Calculations on bcc Ta(100) on top of hexagonal Co(10-11) with r²SCAN+rVV10 yield a work of separation of 4.34 J/m², a shortest distance across of 2.39 Å and a contact potential of -0.997 eV.
With r²SCAN+rVV10, we obtain for rock-salt ErAs(100) on top of trigonal ZrTe2(0001) a work of separation of 0.488 J/m², a shortest distance across of 3.27 Å and a contact potential of -0.942 eV.
Calculations on P63mc BeO(11-20) on R-3m YOF(0001) with r²SCAN+rVV10 with HSE06 band edges yield a valence offset (film less substrate) of -0.285 eV and a conduction offset (film less substrate) of 2.65 eV.
Calculations on orthorhombic MgSiN2 (Pna21) with DFT (r2SCAN) yield a calculated band gap of 4.8 eV. Experiment gives it a band gap of 5.6 eV (X-ray emission and absorption).